DFT results

When V5Se2S2 [C2/m] is calculated with PBEsol+DMFT, the calculated band gap is 0.0 eV.
When the (001) ZrCdF6 surface [Fm-3m] (film 16.9 angstroms in thickness) is calculated with r2SCAN, the calculated band gap is 6.4 eV.
When the (11-20) Sc3Sb2S surface [P-3m1] (film 3.9 angstroms in thickness) is calculated with HISS, the calculated band gap is 0.0 eV.
When a sheet of CoSe [R-3m] (4 layers) is calculated with PBEsol+DMFT, the calculated band gap is 0.0 eV.